- AlCu2Pt(010) surface in C2/m, 8.3 Å film: r²SCAN+D3(BJ)-ATM work function φ 4.4 eV
- LaMg4Ba3(110) surface in P4/mmm, 14.6 Å film: optB88-vdW work function φ 1.4 eV
- Ga2CoTi, slab model of the (001) surface, about 9 Å thick (on the ordered crystal's own axes), with In for the outermost Ga: DFT (LDA) work function φ 4.2 eV
- Sn2Au2CuAg(100) surface in Immm, 4.0 Å film: WC (remark: doubtful) work function φ 4.1 eV
- Rb2NiAs2 in Cmcm, (100) surface, 13.5 Å film: DFT-PBEsol work function φ 2.3 eV
- Cu2Ni7(10-10) surface in P-62m, 5.9 Å film: DFT-r2SCAN work function φ 4.9 eV
- AuBa2(100) surface in I4/mcm, 7.8 Å film: r²SCAN+rVV10 work function φ 2.4 eV
- Ir2HfMg(110) surface in Fm-3m, 11.2 Å film: DFT-PBEsol work function φ 4.5 eV
- CoPtNi2 in I-4m2, (100) surface, 9.0 Å film: DFT-r2SCAN work function φ 4.9 eV
- CrW3(110) surface in Fm-3m, 6.5 Å film: vdW-DF-cx work function φ 4.7 eV
- TiHf3S4Se4, P at the S position (P_S) (site 4 of 4) in a sheet, 1 in 12: DFT-HSE06 (remark: doubtful) work function φ 6.4 eV
- Co2Mn(010) surface in Cmcm, 6.3 Å film: mBEEF (remark: doubtful) work function φ 4.7 eV
- ZnLaCa(100) surface in I4mm, 7.2 Å film: DFT-PBEsol work function φ 2.9 eV
- PdFe3Mn2(010) surface in C2/m, 5.3 Å film: DFT-r2SCAN (remark: doubtful) work function φ 4.3 eV
- Al2NiRu2(110) surface in I4mm, 8.3 Å film: HSE12 work function φ 5.0 eV
- Sr4In2Ga, (10-11) film, about 14 Å thick (on the ordered crystal's own axes), with La for the outermost Sr: DFT-r2SCAN work function φ 2.9 eV